At the DFT (LDA) level, neutral interstitial Si ($\mathrm{Si_{i}}$) in Co$_{4}$NiSi$_{10}$ (P$\bar{1}$) (vs. pure elements, 30 atoms/cell) (remark: doubtful: it includes the strain energy of another functional's geometry) shows an E$_{form}$ of 1.9 eV. According to DFT-r2SCAN, a neutral missing Br atom ($\mathrm{V_{Br}}$) in ordered KBr$_{0.75}$Cl$_{0.25}$ (Im$\bar{3}$m) (vs. pure elements, 32 atoms/cell) (remark: doubtful: it includes the strain energy of another functional's geometry) has an E$_{form}$ of 4.6 eV. At the DFT-PBE level, a neutral N vacancy (site 4 of 4) in HfZr4CN4 (Cm) (30-atom cell, from the pure elements) shows an E$_{form}$ of 3.2 eV. At the revPBE level, a neutral missing Sn atom ($\mathrm{V_{Sn}}$) in ordered Sn$_{0.25}$Si$_{0.25}$Ge$_{0.5}$ (P3m1) (vs. pure elements, 36 atoms/cell) (remark: doubtful: it includes the strain energy of another functional's geometry) shows an E$_{form}$ of 1.6 eV. According to SevenNet-l3i5 (machine-learned potential), a neutral Ba vacancy in BaAuInAs2 (P3m1) (30-atom cell, from the pure elements) has an E$_{form}$ of 3.2 eV. At the DFT-PBEsol level, a neutral missing S atom ($\mathrm{V_{S}}$) (next to 3 Hf) in a sheet of Hf$_{2}$SnS$_{6}$ (vs. pure elements, 27 atoms/cell) shows an E$_{form}$ of 2.7 eV. At the DFT-r2SCAN level, neutral antisite Ge on the Si sublattice ($\mathrm{Ge_{Si}}$) (site 1 of 2) in ordered Ge$_{0.4}$Si$_{0.6}$O$_{2}$ (C2) (vs. pure elements, 30 atoms/cell) (remark: doubtful: it includes the strain energy of another functional's geometry) shows an E$_{form}$ of 3.9 eV. According to MS2, a neutral Mg vacancy (site 2 of 2) in Mg2CdZnO4 (P3m1) (32-atom cell, from the pure elements) (remark: doubtful: it includes the strain energy of another functional's geometry) has an E$_{form}$ of 8.3 eV. According to DFT (LDA), a neutral Te vacancy (site 1 of 5) in a sheet of Ge2Sb4Se3Te5 (28-atom cell, from the pure elements) (remark: doubtful: it includes the strain energy of another functional's geometry) has an E$_{form}$ of 1.6 eV. At the DFT-PBE level, a neutral Ge vacancy (site 2 of 3) in GeSi3 (R3) (24-atom cell, Si-rich) shows an E$_{form}$ of 3.4 eV. According to PBE+D3(BJ), neutral antisite Ge on the Sn sublattice ($\mathrm{Ge_{Sn}}$) (next to 2 Ge and 2 Sn) in ordered Ge$_{0.25}$Sn$_{0.75}$ (P2/m) (in the tin-rich limit, using a cell of 32 atoms) (remark: doubtful: it includes the strain energy of another functional's geometry) has an E$_{form}$ of -0.1 eV. At the DFT-PBE level, a neutral missing Ta atom ($\mathrm{V_{Ta}}$) in ordered Ta$_{0.5}$Nb$_{0.5}$P (Imm2) (vs. pure elements, 36 atoms/cell) (remark: doubtful: it includes the strain energy of another functional's geometry) shows an E$_{form}$ of 4.2 eV. According to DFT-r2SCAN, a neutral missing N atom ($\mathrm{V_{N}}$) (site 4 of 4) in Zr$_{3}$Ti$_{4}$N$_{7}$ (C2/m) (vs. pure elements, 42 atoms/cell) has an E$_{form}$ of 3.3 eV. At the r2SCAN+rVV10 level, a neutral S-on-Se antisite (next to 3 W) in W3MoS6Se2 (Cm) (36-atom cell, from the pure elements) (remark: doubtful: it includes the strain energy of another functional's geometry) shows an E$_{form}$ of -0.6 eV. According to SevenNet-l3i5 (machine-learned potential), a neutral As vacancy (next to 2 Ga and 2 In) in GaIn3PAs3 (Amm2) (32-atom cell, from the pure elements) has an E$_{form}$ of 2.6 eV. According to SevenNet-0 (machine-learned potential), neutral antisite Sb on the Al sublattice ($\mathrm{Sb_{Al}}$) (next to 3 As and 1 Sb) in ordered AlAs$_{0.5}$Sb$_{0.5}$ (R3m) (vs. pure elements, 28 atoms/cell) has an E$_{form}$ of 1.2 eV. According to DFT-r2SCAN, neutral antisite Al on the Ti sublattice ($\mathrm{Al_{Ti}}$) in TiAlC$_{2}$ (R$\bar{3}$m) (vs. pure elements, 28 atoms/cell) (remark: doubtful: it includes the strain energy of another functional's geometry) has an E$_{form}$ of 2.8 eV. At the DFT-PBEsol level, a neutral Ru-on-Al antisite in RuAl2 (I4/mmm) (27-atom cell, Al-rich) (remark: doubtful: it includes the strain energy of another functional's geometry) shows an E$_{form}$ of 3.8 eV. At the MACE-MPA-0 (machine-learned potential) level, neutral interstitial C ($\mathrm{C_{i}}$) in Hf$_{5}$C$_{4}$N (R$\bar{3}$m) (vs. pure elements, 30 atoms/cell) shows an E$_{form}$ of 4.0 eV. At the DFT-PBEsol level, a neutral missing Pb atom ($\mathrm{V_{Pb}}$) in PbCdTe$_{2}$ (R$\bar{3}$m) (vs. pure elements, 28 atoms/cell) shows an E$_{form}$ of 1.4 eV. According to DFT-PBE, a neutral Ir vacancy (site 1 of 2) in TiIr3O8 (P2/m) (24-atom cell, from the pure elements) (remark: doubtful) has an E$_{form}$ of 2.7 eV. According to DFT-r2SCAN, a neutral O interstitial in chalcopyrite CuAlS2 (I-42d) (32-atom cell, from the pure elements) (remark: doubtful: it includes the strain energy of another functional's geometry) has an E$_{form}$ of -0.6 eV. According to MACE-MPA-0+D3(BJ) (machine-learned potential), neutral antisite S on the Te sublattice ($\mathrm{S_{Te}}$) in WSTe (P$\bar{6}$m2) (24-atom supercell at -1.2% equibiaxial strain parallel to (0001), pure elements as reservoirs) has an E$_{form}$ of -1.5 eV. At the DFT (LDA) level, a neutral missing Hf atom ($\mathrm{V_{Hf}}$) (site 1 of 3) in HfZrN$_{2}$O (Cm) (vs. pure elements, 30 atoms/cell) (remark: doubtful: it includes the strain energy of another functional's geometry) shows an E$_{form}$ of 9.9 eV. According to DFT-PBE, neutral H at an interstitial site ($\mathrm{H_{i}}$) in body-centered tetragonal zinc oxide (in the zinc-rich limit, using a cell of 32 atoms) has an E$_{form}$ of 0.8 eV. According to WC, a neutral missing Ge atom ($\mathrm{V_{Ge}}$) (next to 1 Ge and 3 Sn) in ordered Sn$_{0.25}$Ge$_{0.75}$ (P6$_{3}$mc) (in the germanium-rich limit, using a cell of 32 atoms) (remark: doubtful: it includes the strain energy of another functional's geometry) has an E$_{form}$ of 1.1 eV. According to DFT-PBE, a neutral O vacancy (next to 2 Hg and 4 Mg) in Mg3HgO4 (Cmmm) (32-atom cell, from the pure elements) has an E$_{form}$ of 2.1 eV. According to SevenNet-l3i5 (machine-learned potential), a neutral missing Ni atom ($\mathrm{V_{Ni}}$) (next to 4 Ni, 4 Pd and 4 Pt) in FePtPd$_{2}$Ni$_{4}$ (P4mm) (vs. pure elements, 32 atoms/cell) has an E$_{form}$ of 1.0 eV. At the DFT-PBE level, a neutral missing Ti atom ($\mathrm{V_{Ti}}$) in TiTaAl$_{2}$ (Pmmm) (vs. pure elements, 32 atoms/cell) (remark: doubtful: it includes the strain energy of another functional's geometry) shows an E$_{form}$ of 1.9 eV. At the DFT-PBEsol level, a neutral missing La atom ($\mathrm{V_{La}}$) in lanthanum aluminate (Imma) (vs. pure elements, 40 atoms/cell) shows an E$_{form}$ of 12.5 eV. At the PET-MAD-S 1.6 (machine-learned potential) level, a neutral C interstitial in fluorite-type LuH2 (Fm-3m) (24-atom cell, H-rich) shows an E$_{form}$ of 1.0 eV. According to SevenNet-l3i5 (machine-learned potential), a neutral Cd vacancy in CdZnSeTe (R3m) (28-atom cell, from the pure elements) has an E$_{form}$ of 2.2 eV.